DFT results

CO adsorbed on bare Ni(100), coverage 1.04 per nm², intact
functional: vdW-DF2
shortest bond from adsorbate C to surface Ni: 2.12 Å

Ni(CH2CHCH2)Cp adsorbed on Ni-terminated δ-Ni2Si(100) (axes b < a < c) precovered with 4.8 I per nm², simulation cell of 1.05 nm² in the surface plane
functional: rev-vdW-DF2
shortest bond from adsorbate C to surface Ni: 2.11 Å
longest Ni-C bond length within the adsorbate: 2.27 Å
longest C-C bond length within the adsorbate: 1.45 Å